According to r²SCAN+U, NbO₆Ti₂ (P3̄1m, No. 162) has a m_e* in the ab plane of 1.4 m_0 and an effective electron mass in the c direction of 1.2 m_0.